| Crystal | Space group | Functional | Result |
|---|---|---|---|
| GeSn₅Te₇ | C2/m | r2SCAN+rVV10 | electrons per atom (filled shells, Sn 5s) 1.8; band centre from the Fermi level (filled shells, Sn 5s) -6.38 eV; electrons per atom (filled shells, Sn 5p) 2.1; electrons per atom (filled shells, Ge 4s) 1.9; band centre from the Fermi level (filled shells, Ge 4s) -7.47 eV; electrons per atom (filled shells, Ge 4p) 2.1 |
| (VO)2P2O7 | Pbcn | r2SCAN+U shifted to the HSE06 gap | refractive index at 589 nm (along a) 1.83; refractive index at 589 nm (along b) 1.78; refractive index at 589 nm (along c) 2.08 |
| CaMnIn2Cl6 | R-3 | r2SCAN+U+rVV10 | distance to the next valence band of its spin 0.00 eV |
| Al₉Au₂Ca₃ | Immm | r2SCAN | unscreened plasma energy of free electrons 4.32 eV; least unscreened plasma energy over polarisations 3.56 eV; lowest plasmon 13.89 eV; plasmonic quality −ε1/ε2 at 633 nm 0.01; sunlight absorbed by an opaque piece 38 %; daylight through a 10 nm film 17 % |